Mo substituting for Si at the asymmetric 60° grain boundary (-9 3 4)/(-5 -1 20) in C11b MoSi2, lowest arrangement found, 3.32 antisite atoms per nm² by RPBE (remark: not checked against measurements) -> mean energy of segregation per antisite defect from a substitutional lattice site in bulk MoSi$_2$ (negative if exothermic) -3.34 eV